Compound; Space group; System; Theory; Remark; γ_surf [J m⁻²]
Pd₂Cu(1 0 1); I4/mmm; thickness t = 13.2 Å; HISS; doubtful: it includes the strain energy of another functional's geometry; 1.56
NaIrS₂(11-20); P-3m1; thickness t = 3.6 Å; PBEsol; -; 0.92
W₂MoGe₂Si₄(1 1 0); I4mm; thickness t = 6.9 Å; PBEsol; -; 2.29
FrRhF₆(11-20); R-3; thickness t = 12.0 Å; PBEsol; -; 0.07